At the DFT (r2SCAN) level, a (100) slab of Rb₂CuAsSe₄ [I-4] shows an E_vac − E_VBM of 5.09 eV.